r2SCAN on r2SCAN+rVV10 geometries gives an unsupported r-HfO₂(111) film (R3, 5 cation layers) (indexed on a 5.1 × 5.1 × 5.1 Å cell, with 2 × (O replaced by NH) on each face per 44 Å² cell, faces named by its polarization as cut) (remark: not checked against measurements; the film left that phase as it relaxed, and what it became depends on the search; sensitive to the arrangement of H) a vacuum level at the polarization's positive face minus that at its negative face of 0.00 eV.